ordered SnSe1.25Te0.75 in Pm, #6; rev-vdW-DF2; average nearest-neighbor distance at the 6-coordinate Sn site: 3.070 Å
Pb3Sn2TiO9 in Pm, #6; DFT (r2SCAN); average nearest-neighbor distance at the 6-coordinate Sn site: 2.057 Å
yavapaiite-type BaSnP2O8; DFT (PBEsol); average nearest-neighbor distance at the 6-coordinate Sn site: 2.044 Å
CeSnO4 in C2/c; DFT (PBEsol); average nearest-neighbor distance at the 6-coordinate Sn site: 2.097 Å